DFT results

Q: What does RPBE//r2SCAN+rVV10 give for the reaction O-H* + Ti(OEt)4 → O-Ti(OEt)3* + EtOH (first ligand exchange) on α-cristobalite SiO2(101) with 4.9 single silanols per nm² (1.63 nm² cell) (remark: not checked against measurements)?
A: The adsorption energy before reaction (negative if bound) is 0.05 eV, the reaction energy (from the separated reactants to the separated products) is 0.04 eV, the reaction energy (from the separated reactants to the separated products, at the best site found) is -0.06 eV, the reaction energy (from the separated reactants to the adsorbed products, before desorption) is 0.24 eV and the desorption energy of the gaseous product is -0.20 eV.

Q: What does r2SCAN on HSE06 geometries give for an Al–N defect pair (Al(Hf)–N(O)) in o-HfO₂ in Pca2₁ (charge +1, spin 1/2, on the O site with 3 Hf at a mean 2.10 Å, about C1 symmetry, nucleus: Hf with 7 O at 2.05 to 2.27 Å, 3.06 Å from the atom with the most spin) (remark: the electron may be partly the host's own; the isotropic part lacks core polarization)?
A: The isotropic ¹⁷⁷Hf hyperfine coupling a is 28.0 MHz and the axial ¹⁷⁷Hf hyperfine coupling b (A∥ = a + 2b) is 2.16 MHz.